Simulation summary

thermal ALD growth of CoSi on the Co/Si-terminated (100) surface of CoSi from cobalt N,N'-dimethylacetamidinate, Co(Me-amd)2, followed by SiH₂Cl₂, doses: 10 Pa for 2 s then 100 Pa for 10 s, with 5 s purges, Me-amd: N,N'-dimethylacetamidinate | a mean-field microkinetic model on RPBE//rev-vdW-DF2 (worse than guessing on published processes) (remark: this model missed its lab check; growth from the precursor alone may be false; the precursor already loosens a ligand as it lands; the model has no sink for the precursor's carbon, so any that stays limits growth; some by-products' volatility is assumed; unlimited, CVD-like growth from an endless supply of gas, with solid C favoured) | net Co deposition per ALD cycle at 400 °C: 140 atoms/nm² | net Si deposition per ALD cycle at 400 °C: 170 atoms/nm²